Calculated properties

HSE06 gives the hydrogen interstitial adjacent to oxygen at the nitrogen position in hexagonal BN (at the measured lattice, charge +1, spin 1/2, about Cs symmetry, nucleus: B with 1 H at 1.35 Å, 2 N at 1.45 Å and 1 O at 1.55 Å, 1.35 Å from the atom with the most spin) (remark: in a test radical the isotropic part was over 25% off the all-electron value) a principal ¹¹B hyperfine value (smallest in size) of -10.8 MHz, a principal ¹¹B hyperfine value (middle in size) of -12.2 MHz, a principal ¹¹B hyperfine value (largest in size) of 26.6 MHz and a core-polarization part of the isotropic ¹¹B hyperfine coupling of -10.5 MHz.